DFT results

According to optB88-vdW//rev-vdW-DF2, the reaction MoCp(CO)2(NO)* → Mo(CO)2(NO)* + (Cp)* on Mo(321) precovered with 1.8 (Cp) per nm² (1.67 nm² cell) (remark: the same calculation in rev-vdW-DF2 missed its lab check on clean surfaces' barriers; an adsorbed state may be short-lived; the barrier may be far too high, as the path may not begin at the reactant's lowest pose) has an ETS − EIS, with the adsorbed reactant as initial state of 1.70 eV. At the optB88-vdW//rev-vdW-DF2 level, surface decomposition of SiH₂I₂* to SiHI₂* + H* on the Si termination of NiSi₂(111) (remark: the same calculation in rev-vdW-DF2 missed its lab check) shows an ETS − EIS, with the adsorbed reactant as initial state of 0.71 eV and an energy of the activated complex relative to the reactant in the gas phase of 0.06 eV.